DFT results

compound, space group, case, method, remark, result
La5Sn3I, P6_3/mcm, "Te incorporated on the I sublattice, 1 out of 4", DFT (PBEsol), -, density of states within about 0.4 eV of the Fermi level 0.870 states/eV per atom
CsPbAs(010) surface, R3m, 6.5 Å thick film, DFT (r2SCAN), -, surface energy 0.29 J/m²
Cd5STe2Se2, Cm, -, DFT (r2SCAN), doubtful: the cell and its end members may not have kept one structure, energy of mixing from Cd5STe4 and Cd5SSe4 in the C2/m structure 11.12 meV/atom
Mg3Rh3Ge, R-3m, "neutral Mg-site vacancy, periodic cell with 28 atoms", DFT (r2SCAN), -, density of states within about 0.4 eV of the Fermi level 0.281 states/eV per atom
Zr2FePd, P4/mmm, -, PET-OMat-S (machine-learned potential), doubtful: it relaxed to a cell whose proportions differ from the given one's by over 8%, formation energy -0.41 eV per atom
CrGe (chromium monogermanide), -, "(10-10)-oriented slab, approximately 12 Å thick, with Sn on the outermost Ge sites", DFT (PBEsol), -, mean distance to the nearest neighbour 2.425 Å; height between the outermost atoms 10.82 Å; distance from a replaced site to the nearest atom of the rest of the film 2.648 Å
Ti2CoNi2Si4, P-3m1, "neutral Ni vacancy, 36-atom cell", DFT (PBEsol), -, density of states within about 0.4 eV of the Fermi level 0.490 states/eV per atom
PdNiCu, I4mm, "(110) surface, 5.6 Å film", vdW-DF-cx, -, work function 4.81 eV
alpha′-Ag3In, Pm-3m, "vanadium incorporated on the Ag sublattice, 1 out of 24", r²SCAN+D3(BJ), doubtful, substitution energy 0.81 eV
YSiO(11-20) surface, R-3m, 7.5 Å thick film, hybrid DFT (HSE06), -, calculated band gap 0.28 eV
ZrPdSb, Pnma, -, DFT (LDA), -, density of states within about 0.4 eV of the Fermi level 0.526 states/eV per atom
MgTiCuIn(110) surface, P4mm, 6.4 Å thick film, hybrid DFT (HSE06), -, calculated band gap 0.00 eV
Pt3Se4Te2, -, "vanadium incorporated on the Pt sublattice (next to 3 Se and 3 Te) in a sheet, 1 out of 9", TM, doubtful, electron affinity 4.68 eV
WIr3(111) surface, Pm-3m, 8.9 Å thick film, HSEsol, -, calculated band gap 0.00 eV
TiSn2, Fddd, -, hybrid DFT (HSE06), -, density of states within about 0.4 eV of the Fermi level 0.462 states/eV per atom
HfMnAu4(101) surface, P4/mmm, 9.6 Å thick film, MS-B86bl, -, work function 4.65 eV